Simulation summary

When a C dopant on an O site (C$_{O}$) in α-Al$_{2}$O$_{3}$ (R$\bar{3}$c) (defect charge -1, C2 point symmetry) is calculated with DFT (r2SCAN), the average distance between the defect C atom and 2 neighboring Al atoms is 1.880 angstrom and the net μ$_{spin}$ is 1 Bohr magnetons.